First-principles data

According to r2SCAN meta-GGA, Sr4Cu3NiGe2Si2 (Fmm2) has a formation energy per atom of -0.40 eV per atom.

At the r2SCAN meta-GGA level, the (110) surface of V5WRu4 (P4/mmm) (6.3 Å film) shows a density of states within about 0.2 eV of the Fermi energy of 0.888 states/eV per atom.

According to r2SCAN meta-GGA, CaZn$_2$GaAl (100) (Imm2, #44) (8.1 Å film) has a surface energy of 1.12 J/m².

At the HISS level, SrCaNI (R$\bar{3}$m, #166) (remark: doubtful) shows an electron effective mass of 0.48 m_0.

According to TM, K$_3$YCl$_6$ (R$\bar{3}$, #148) has a calculated E$_g$ of 5.37 eV.

At the r2SCAN meta-GGA level, P substituting for S (next to 3 Hf and 3 Sc) in Sc3HfC2S2 (P3m1) (1 in 8) shows a unit-cell edge length a of 3.437 Å, a unit cell dimension c of 11.93 Å, a mean dopant–neighbour distance over the 6 closest atoms of 2.645 Å and a change in average atomic volume of 0.379 %.

At the r2SCAN meta-GGA level, Au substituting for Pd in PdSn5 (Fmmm) (1 in 4) shows a density of states within about 0.4 eV of the Fermi energy of 0.430 states/eV per atom.

According to LDA+U, InVO$_4$ (Cmcm, #63) has a calculated E$_g$ of 3.11 eV.